PBE run on C54 TiSi2 (Fddd), Sn substituting for Si, under -3% of biaxial strain in the (010) plane, 6.25% Sn finished: cell parameter a = 4.663 Å, length of lattice vector b = 8.302 Å, cell length c = 8.440 Å, ⟨dNN⟩ (dopant site, 10-fold coordination) = 2.725 Å, relative change in mean atomic volume = 1.497 %
PBEsol run on CaCl2-type germanium dioxide, (100) biaxial strain, ε∥ = -1% finished: cell parameter a = 4.386 Å, length of lattice vector b = 4.501 Å, cell length c = 2.857 Å
r2SCAN run on ordered Sn₀.₂Si₀.₃Ge₀.₅ (Imm2, #44), P substitutional on Ge (next to 4 Si), P doping level: 10% finished: cell parameter a = 4.105 Å, length of lattice vector b = 20.50 Å, cell length c = 5.643 Å, ⟨dNN⟩ (dopant site, 4-fold coordination) = 2.374 Å, relative change in mean atomic volume = -1.064 %
PBEsol run on Co2 Pd1 Pt1 Si4 (Pm, #6) finished: cell parameter a = 5.245 Å, length of lattice vector b = 3.390 Å, cell length c = 5.860 Å
PBE run on hafnium ditelluride (HfTe₂), P substitutional on Te in a sheet, sublattice concentration 1/24 finished: cell parameter a = 3.968 Å, thickness between the outermost atoms = 3.593 Å, ⟨dNN⟩ (dopant site, 3-fold coordination) = 2.516 Å, ΔA_atom/A_atom = -0.763 %
PBE run on Cu3Au-type PdCu₃ finished: cell parameter a = 3.728 Å; vs experiment: a = 3.662 Å (α', ordered Cu3Au type)
r2SCAN run on Ag3 In2 Sn1 (P4/mmm, #123), Cd substitutional on In, sublattice concentration 1/8 finished: cell parameter a = 3.104 Å, cell length c = 12.92 Å, ⟨dNN⟩ (dopant site, 12-fold coordination) = 3.041 Å, relative change in mean atomic volume = -0.598 %
r2SCAN run on Al8 Pd4 Th1 (C2/m, #12), Fe substitutional on Pd, sublattice concentration 1/8 finished: cell parameter a = 10.35 Å, length of lattice vector b = 8.844 Å, cell length c = 5.369 Å, ⟨dNN⟩ (dopant site, 10-fold coordination) = 2.604 Å, relative change in mean atomic volume = -1.508 %
PBEsol run on V2HfSi (Fm-3m) (remark: doubtful) finished: cell parameter a = 6.110 Å, mass density = 8.984 g/cm^3, mean nearest-neighbour (NN) spacing = 2.646 Å, shortest nearest-neighbor distance = 2.646 Å
PBEsol run on Pb4 Pt1 (Ccce, #68) finished: cell parameter a = 6.676 Å, length of lattice vector b = 12.12 Å, cell length c = 6.671 Å, mass density = 12.60 g/cm^3, mean nearest-neighbour (NN) spacing = 2.881 Å, average bond length from Pt to its 8 closest atoms = 2.891 Å
PBE+D3(BJ) run on Bi2 Sb4 Se6 Te3 (C2/m, #12) finished: cell parameter a = 21.57 Å, length of lattice vector b = 4.147 Å, cell length c = 10.72 Å, mass density = 6.820 g/cm^3, mean nearest-neighbour (NN) spacing = 2.876 Å, angle β between the conventional lattice vectors a and c = 116.6 degrees
PBE+D3(BJ) run on Hg2 O4 Si1 (Fddd, #70) finished: cell parameter a = 6.593 Å, length of lattice vector b = 11.07 Å, cell length c = 11.24 Å, mass density = 7.989 g/cm^3, mean nearest-neighbour (NN) spacing = 1.764 Å, mean interlayer distance = 2.767 Å
r2SCAN run on As4 In6 P1 Sb1 (Pm, #6) finished: cell parameter a = 7.535 Å, length of lattice vector b = 4.348 Å, cell length c = 10.66 Å
PBEsol run on Ag3 In2 Zr3 (Pmm2, #25), Zn substitutional on In (site 2 of 2), sublattice concentration 1/8 finished: cell parameter a = 5.056 Å, length of lattice vector b = 5.950 Å, cell length c = 5.229 Å, ⟨dNN⟩ (dopant site, 12-fold coordination) = 2.988 Å, relative change in mean atomic volume = -1.290 %
r2SCAN run on O5 Sn1 W1 (Pm, #6), vanadium substitutional on W (site 1 of 2), sublattice concentration 1/4 finished: cell parameter a = 6.411 Å, length of lattice vector b = 3.750 Å, cell length c = 7.376 Å, ⟨dNN⟩ (dopant site, 6-fold coordination) = 2.012 Å, relative change in mean atomic volume = -1.077 %
PBE run on Cl2 Cu1 Na1 (P3m1, #156) finished: cell parameter a = 4.052 Å, cell length c = 6.843 Å, mass density = 2.688 g/cm^3, mean nearest-neighbour (NN) spacing = 2.428 Å, average bond length from Na to its 4 closest atoms = 2.633 Å
PBEsol run on Si7C (P-43m), N substituting for Si (next to 1 C), 1 in 28 finished: cell parameter a = 5.131 Å, avg. dopant–NN distance = 1.777 Å, relative change in mean atomic volume = -1.898 %
PBEsol run on Pt2Si (P31m) finished: cell parameter a = 6.478 Å, cell length c = 3.558 Å
PBE run on S1 Se1 Sn1, sheet finished: cell parameter a = 3.785 Å, thickness between the outermost atoms = 3.074 Å
PBEsol run on AlSc2InN4 (I4/mmm) finished: cell parameter a = 4.436 Å, cell length c = 8.874 Å, mass density = 5.473 g/cm^3, mean nearest-neighbour (NN) spacing = 2.144 Å, average bond length from In to its 6 closest atoms = 2.284 Å
PBEsol run on Al1 Cu1 Ti2 (Cmmm, #65), Zr substitutional on Ti, Zr doping level: 25% finished: cell parameter a = 5.398 Å, length of lattice vector b = 7.811 Å, cell length c = 2.936 Å, ⟨dNN⟩ (dopant site, 12-fold coordination) = 2.800 Å, relative change in mean atomic volume = 5.179 %
PBE+D3(BJ) run on Hf2 S6 V1 (C2/m, #12) finished: cell parameter a = 12.91 Å, length of lattice vector b = 3.489 Å, cell length c = 8.269 Å, mass density = 5.546 g/cm^3, mean nearest-neighbour (NN) spacing = 2.454 Å, angle β between the conventional lattice vectors a and c = 105.2 degrees
PBE run on In3Al2P5 (R3m) finished: cell parameter a = 4.083 Å, cell length c = 50.12 Å, mass density = 3.808 g/cm^3, mean nearest-neighbour (NN) spacing = 2.456 Å, shortest nearest-neighbor distance = 2.372 Å
r2SCAN run on Al2 Ga1 Sb3 (P3m1, #156), Hg substitutional on Al (site 1 of 2), sublattice concentration 1/8 finished: cell parameter a = 4.366 Å, cell length c = 10.77 Å, ⟨dNN⟩ (dopant site, 4-fold coordination) = 2.774 Å, relative change in mean atomic volume = 1.015 %
PBE run on Mo2 Ta1 W2 (I4/mmm, #139) finished: cell parameter a = 3.191 Å, cell length c = 16.05 Å, mass density = 15.05 g/cm^3, mean nearest-neighbour (NN) spacing = 2.749 Å, shortest nearest-neighbor distance = 2.736 Å
PBE run on Co3 Ni2 Pt3 (R3m, #160), Cu substitutional on Pt (next to 3 Ni and 9 Pt), Cu doping level: 8.33% finished: cell parameter a = 2.654 Å, cell length c = 50.90 Å, ⟨dNN⟩ (dopant site, 12-fold coordination) = 2.702 Å, relative change in mean atomic volume = -1.070 %
PBEsol run on C2 Si3 (Cm, #8) finished: cell parameter a = 17.10 Å, length of lattice vector b = 3.142 Å, cell length c = 4.604 Å, angle β between the conventional lattice vectors a and c = 105.5 degrees
PBEsol run on Al2 As1 In2 N3 (Pm, #6), Te substitutional on As, sublattice concentration 1/4 finished: cell parameter a = 5.667 Å, length of lattice vector b = 3.543 Å, cell length c = 6.257 Å, ⟨dNN⟩ (dopant site, 4-fold coordination) = 2.636 Å, relative change in mean atomic volume = 2.322 %
PBE run on ordered Si₀.₅Ge₀.₅ (Amm2, #38), B substitutional on Si (next to 4 Ge), in-plane biaxial strain of -1.2%, (100) orientation (pseudocubic {110}), 1-in-16 substitution finished: cell parameter a = 3.941 Å, length of lattice vector b = 7.839 Å, cell length c = 11.08 Å, ⟨dNN⟩ (dopant site, 4-fold coordination) = 2.142 Å, relative change in mean atomic volume = -1.417 %
r2SCAN run on ordered Hf₀.₂₅Zr₀.₅Ti₀.₂₅O₂ (C222, #21) finished: cell parameter a = 5.575 Å, length of lattice vector b = 10.43 Å, cell length c = 5.582 Å
PBE+D3(BJ) run on ordered In₀.₇₅Ga₀.₂₅Se₀.₆₂₅S₀.₃₇₅ (P3m1, #156) finished: cell parameter a = 3.908 Å, cell length c = 32.49 Å
LDA run on GdSb (Fm-3m) finished: cell parameter a = 6.119 Å, mass density = 8.087 g/cm^3, mean nearest-neighbour (NN) spacing = 3.060 Å, shortest nearest-neighbor distance = 3.060 Å; vs experiment: a = 6.217 Å (NaCl type)